First-principles data

With HSE, we obtain for an iron-for-manganese substitution (FeMn) (next to 6 Te and 1 Ti) in Mn₂TiCrTe₆ (R3, No. 146) (1 in 8) a density of states within about 0.4 eV of the Fermi energy of 0.389 states/eV per atom, a spin polarization near the Fermi level of 9.14 %, a M_tot per cell of 10.26 μ_B and a largest local spin magnetic moment μ_spin of 4.521 μ_B.